At the HSE06 level, As on Se's site in alpha-GeSe (Pnma) (remark: a charge may not be stable; not checked against measurements) shows a maximum stable charge state, q_max of 1 e. At the LAK ΔSCF on r2SCAN geometries level, an O atom (neighbours In at 2.15 Å (which has 5 O), In at 2.15 Å (5 O), In at 2.16 Å (5 O), In at 2.26 Å (6 O)) in amorphous mixed oxide of indium, gallium and zinc in the atomic proportions 10:1:1 (defect-free, melt-quenched sample 5) (remark: not checked against measurements; a learned potential made the glass) shows an O 1s BE shift vs. mean O BE of the defect-free film of 0.26 eV.